When monoclinic AuRh3Ti2 (P2/m, no. 10) is calculated with HISS (remark: doubtful: the cell and its end members may not have kept one structure), the enthalpy of mixing ΔH_mix from the Cmmm end members TiRh2 and TiAu2 is 16.15 meV per atom.